First-principles data

compound; space group; functional; remark; result
Cu1 La1 Si2; Cmcm; DFT (r2SCAN); -; "Cu–Si nearest-neighbor distance 2.39 Å; La–Si nearest-neighbor distance 3.18 Å"
Mg4 Sc1 Sr1; F-43m; DFT (r2SCAN); -; "per-atom electron population of the occupied Sc(3d) states 1.9; barycentre of the filled part of the Sc 3d band referenced to the Fermi energy -0.73 eV"
La2GaGe2; C2/m; DFT (r2SCAN); -; "Ga–Ge nearest-neighbor distance 2.49 Å; Ge–Ge nearest-neighbor distance 2.49 Å; La–Ga nearest-neighbor distance 3.09 Å; La–Ge nearest-neighbor distance 3.11 Å"
Co1 Mg2 Sc2; I4/mmm; DFT (r2SCAN); -; ΔH_f -0.2 eV per atom
C7H14N2O4; P-1; r2SCAN+SOC; -; "SOC-induced valence-band spin splitting 0.00 meV; valence-band spin-splitting constant 0.00 eV Å; conduction band spin-splitting energy 0.00 meV; spin-splitting strength α in the conduction band 0.00 eV Å"
indium(I) selenide (In2Se); Cmcm; r2SCAN+rVV10; metallic, and in good metals electrons carry most of the heat; "Pugh ratio (K/G) 1.88; longitudinal speed of sound 3.32 km/s; shear sound velocity 1.85 km/s; Debye velocity 2.06 km/s; Debye characteristic temperature 206 K; minimal lattice thermal conductivity (k_min) 0.44 W/(m K)"
Au1 Ge1 La3 Se7; P63; r2SCAN+rVV10; -; ΔH_f -1.6 eV per atom
F6 K2 Na1 Sc1; I4/m; r2SCAN+SOC; -; "SOC-induced valence-band spin splitting 0.00 meV; valence-band spin-splitting constant 0.00 eV Å; conduction band spin-splitting energy 0.00 meV; spin-splitting strength α in the conduction band 0.00 eV Å"
Rb2Cd2SeS2; C2/m; r2SCAN+rVV10; -; CBM effective mass 0.27 mₑ
Ag6 F12 Os1; R-3; DFT (r2SCAN); -; modulus of the Os atomic spin moment with SO coupling 1.28 μ_B
Ag3BSe4; Pmn21; DFT (r2SCAN); -; "Ag-4d N(E_F) per eV per Ag atom 0.37; B-2p N(E_F) per eV per B atom 0.048; Se-4p N(E_F) per eV per Se atom 1.10"
Sc1 Y3; Pmmn; DFT (r2SCAN); -; "Y-4d N(E_F) per eV per Y atom 0.75; Sc-3d N(E_F) per eV per Sc atom 0.85"
Al4 Ca2 Cu1 Pd3; P-4m2; DFT (r2SCAN); -; "G 18.1 GPa; elastic modulus 50.9 GPa; Poisson ratio (ν) 0.41; D_calc 5.07 g/cm³; bulk modulus 90.5 GPa; elastic anisotropy (universal index) 0.63"
I6 K1 Na2 Pu1; R3; r2SCAN+rVV10; -; "energy separation to the next valence band of the same spin 0.17 eV; energy distance to the opposite-spin VBM 0.96 eV"
La6RhO12; R-3; DFT (r2SCAN); -; "valence-band hole effective mass within the ab plane 4.8 mₑ; c-axis hole mass m_h,c 6.5 mₑ"
Cu1 In2 Pd9; P4/mmm; DFT (r2SCAN); -; "lightness (L*) 83; a* 0.00; b* 5; C* 5"